{"compound": "TiSi2", "space_group": "Fddd", "system": "Hf on Ti's site, with a the shortest axis and c the longest", "method": "r2SCAN meta-GGA", "remark": "not checked against measurements", "defect formation energy relative to the lowest-energy Hf site at the Ti-rich limit where a native defect becomes spontaneous [eV]": 0.00, "defect formation energy relative to the lowest-energy Hf site at the Si-rich limit where a native defect becomes spontaneous [eV]": 0.00, "formation energy above that of the most favorable Hf site, for chemical potentials at the middle of their allowed range [eV]": 0.00}
{"compound": "cobalt monosilicide", "space_group": "P213, #198", "system": "Hf-on-Si substitution", "method": "r2SCAN meta-GGA", "remark": "not checked against measurements", "defect formation energy relative to the lowest-energy Hf site at the Co-rich limit where a native defect becomes spontaneous [eV]": 0.00, "defect formation energy relative to the lowest-energy Hf site at the Si-rich limit where a native defect becomes spontaneous [eV]": 0.00, "formation energy above that of the most favorable Hf site, for chemical potentials at the middle of their allowed range [eV]": 0.00}